Mg2La2N2SO (Pm)
functional: DFT (PBEsol)
remark: doubtful: the cell and its end members may not have kept one structure
alloy formation enthalpy from the Pmc21 parent compounds MgLaNO and MgLaNS: 68.07 meV atom⁻¹

Mg4La4N4SO3 (Cm, #8)
functional: MACE-MPA-0 (machine-learned potential)
remark: doubtful: the cell and its end members may not have kept one structure
alloy formation enthalpy from the Pmc21 parent compounds MgLaNO and MgLaNS: 61.76 meV atom⁻¹